We ran GGA-PBEsol on GdAgOS in P4/nmm (at the lattice parameters of GdAgOSe) and found that its mean nearest-neighbour (NN) spacing is 2.489 Å and its average distance from the S site to its 4 nearest neighbors is 2.696 Å.
We ran r²SCAN on Na₂AgAuTe₂ in Amm2 and found that its enthalpy of formation is -0.61 eV per atom.
We ran r²SCAN on LaPtPO in P4/nmm and found that its D(E) averaged from about 0.2 eV below to about 0.2 eV above E_F is 0.307 states/eV per atom.
We ran r²SCAN+D3(BJ) on C3H3IN2O3 in P21/m (remark: doubtful) and found that its m_e* is 5.95 m₀.
We ran r²SCAN on MnCr2Co3 in C2/m and found that its average distance from the Cr site to its 12 nearest neighbors is 2.456 Å.
We ran r²SCAN on Ba₃Mg₆Pt₃Ag₂Au in Fmm2 (-1.5% equibiaxial strain in (010)) (remark: doubtful: the average over energy may be far from the value at the Fermi level itself, and can even change the other way) and found that its D(E) averaged from about 0.4 eV below to about 0.4 eV above E_F is 0.421 states/eV per atom.
When MnFe₆Al₅ in Cmmm is calculated with r²SCAN, the D(E) averaged from about 0.4 eV below to about 0.4 eV above E_F is 1.014 states/eV per atom, the spin polarisation near the Fermi level is -36.64 % and the highest spin magnetic moment among all atomic sites is 2.543 Bohr magnetons.
When Mg₂ZnHgSSe₃ in Pm (at a pressure of 4 GPa) is calculated with HSE, the distance from S to its farthest first-shell neighbor is 2.528 Å and the volume change is -6.151 %.
When WTaSiGe₃ in C2 (at the lattice parameters of WHfSiGe₃) is calculated with r²SCAN, the D(E) averaged from about 0.2 eV below to about 0.2 eV above E_F is 0.420 states/eV per atom.
When Nb4CrMoB4 in P4/m is calculated with WC, the D(E) averaged from about 0.2 eV below to about 0.2 eV above E_F is 0.341 states/eV per atom.
When InAl₃BP₅ in R3m is calculated with PET-MAD-S 1.6 (machine-learned potential) (remark: without LO-TO splitting), the top zone-centre optical mode is 702 1/cm.
When C₃H₃BrN₂O₃ in P2₁/m is calculated with HSE06+D3 (remark: doubtful), the direction-averaged hole mass m_h (harmonic mean) is 2.754 m₀.
When Rn in Fm3̄m (initial space group R3̄m) is calculated with HSE06+D3, the bulk modulus B_0 is 2 GPa.
We ran HSE on Mg₂SnZnO₄ in P2/m (at a pressure of 16 GPa) and found that its calculated bandgap is 0.60 eV.
We ran GGA-PBEsol on YPd₂Pb₂ in I4/mmm and found that its frequency of the lowest Γ-point optical mode (negative values denote imaginary frequencies) is -56.90 1/cm, its spectral reflectance at 589 nm is 45.21 %, its RI at 589 nm is 2.587, its optical constant k at λ = 589 nm is 2.454, its RI at 193 nm is 1.005 and its optical constant k at λ = 193 nm is 2.127.
When Co₂Al₃ in I4/mmm (at a pressure of 4.5 GPa) is calculated with GGA-PBEsol, the D(E) averaged from about 0.2 eV below to about 0.2 eV above E_F is 0.474 states/eV per atom, the spin polarisation near the Fermi level is -6.45 %, the highest spin magnetic moment among all atomic sites is 0.510 Bohr magnetons, the magnetocrystalline anisotropy energy (positive for an easy axis) is 0.010 meV/atom, the magnetocrystalline anisotropy energy density (positive for an easy axis) is 0.134 MJ/m³ and the orbital moment m_orb of the most strongly magnetic element is 0.023 Bohr magnetons.